amorphous multicomponent oxide with In, Ga and Zn cations in a mole ratio of 5:1:3, In atom (neighbours O at 2.11, 2.11, 2.18, 2.22, 2.24 and 2.28 Å; nearest metal Zn at 3.13 Å; 4.56 Å from the defect) at interstitial H (charge 0; as H on metal; nearest metals Zn at 1.8 Å, In at 2.0 Å, In at 2.7 Å, Zn at 2.9 Å and Zn at 3.6 Å); LAK on r²SCAN geometries (remark: a learned potential made the glass; the structure isn't a minimum in HSE06; this form is never the stable one in HSE06); s-channel spin population in the atom's projector augmented-wave sphere -0.001 electrons; spin-up minus spin-down p occupancy of the atom's PAW sphere 0.001 electrons; l = 2 spin population in the atom's PAW augmentation sphere 0.003 electrons
gaseous TaO(NH2)3, name: triamidooxotantalum; r²SCAN-D4//ωB97X-D3(BJ) (remark: not checked against measurements; the ion is at best metastable); vertical detachment energy of the anion 0.75 eV
zincblende SiGe, substitutional Zn impurity at the Si site, alloy with ordered site occupancies, energetically preferred defect structure taken separately for each charge; HSE06 (remark: not checked against measurements); principal value of the isotropic elastic dipole tensor, P, for q = -2 and E_F = E_VBM (positive = expansive) 2.0 eV
a-InGaZnO4 (cooling rate 3 K/ps), O atom (bonded to 2 In and 2 Zn; 2.63 Å from the defect) at an O vacancy (charge +2; the missing O was bonded to 1 In, 1 Ga and 1 Zn; nearest metals Zn at 2.2 Å, Ga at 2.5 Å, In at 2.7 Å, Ga at 3.2 Å and In at 3.4 Å); r2SCAN (remark: such values missed their lab check; a learned potential made the glass); oxygen-17 quadrupolar coupling C_Q 2.67 MHz; electric-field-gradient (EFG) asymmetry η 0.18
4H-silicon carbide, interstitial He atom, in the lowest-energy configuration along its migration path; r2SCAN (remark: a rival form or path lies close; not checked against measurements); lowest principal elastic dipole moment at charge 0 (positive sign: defect expands the lattice) 3.6 eV; intermediate principal elastic dipole component, charge 0 (sign convention: positive = expansive) 5.7 eV; maximum eigenvalue of the elastic dipole tensor P_ij for q = 0 (positive = expansive) 5.7 eV
reaction Ir(EtCp)(cod)* → Ir(cyclo[C(CHCH3)CHCHCHCH])(cod)* + H* on Ir(111) precovered with 7.4 O per nm², 1.61 nm² cell, cod: 1,5-cyclooctadiene; rev-vdW-DF2 (remark: this method missed its lab check on clean surfaces' barriers; includes a transfer of charge that depends on the cell, and is probably overstated); activation energy (E_a) relative to the adsorbed reactant state 1.29 eV
amorphous In-Zn mixed oxide with a molar In-to-Zn ratio of 5:1, In atom (bonded to 6 O at 2.11 to 2.59 Å), non-defective cell, melt-quench realization 1; LAK on r²SCAN geometries (remark: such values missed their lab check, which had only other elements; a learned potential made the glass); ¹¹⁵In nuclear quadrupole coupling constant (C_Q) -201 MHz
SnBr4 crystal, molecular crystal, sp. gr. P21/c, Z(primitive) = 4; PBE0-D4//rev-vdW-DF2 (remark: the same calculation in rev-vdW-DF2 missed its lab check on differences between like compounds; melting and decomposition are ignored); base-10 logarithm of the vapor pressure in Pa at -25 °C -1.4; base-10 logarithm of the vapor pressure in Pa at 25 °C 1.1; base-10 logarithm of the vapor pressure in Pa at 75 °C 2.9; T_sub(P_vap = 1 Torr) 325 K
polar dissociation of an isolated SOF3 molecule to SF3⁺ and O⁻ by electron impact; ωB97M-V//ωB97X-D3(BJ) (remark: not checked against measurements); thermodynamic threshold energy at 0 K 10.76 eV
gaseous Ta(GeH3)Cl4, name: tetrachloro(germyl)tantalum; ωB97M-V without VV10//ωB97X-D3(BJ) (remark: not checked against measurements); isotropic static electronic polarizability 20.3 Å3
self-trapped-hole peroxide state (q = +2) in amorphous In2O3, within a few Å of an O site at the valence band maximum, originally coordinated to four In atoms at 2.14, 2.21, 2.31 and 2.31 Å; r2SCAN (remark: a learned potential made the glass; not checked against measurements, and a related check on crystals missed; a single hole may be bound too weakly; one site in one model; the holes would rather be in the valence band); (+/2+) level's depth below the conduction band minimum 1.02 eV; (+/2+) level relative to the valence band maximum -0.07 eV
a-Si3N4 with 4.3 NH2/nm² and 4.3 NH/nm², reaction [C5H7O2]* + MoO2Cl2 → Cl* + [C5H7O2]MoO2Cl at a full inhibitor layer of acetylacetone (enol) (bound by Hacac + NH2* → C5H7O2* + NH3; 3.4 per nm²), less one molecule per cell,, A = 1.16 nm², P = 10 Pa; transition-state theory on rev-vdW-DF2//r²SCAN+rVV10 (remark: not checked against measurements; its edge-sharing tetrahedra may be unusually reactive; one patch of a glass that a learned potential made; the slab has a lower form; with estimated vibrations); log10 of the surface reaction rate constant relative to the adsorbed state, k in s⁻¹, T = 400 °C -6.3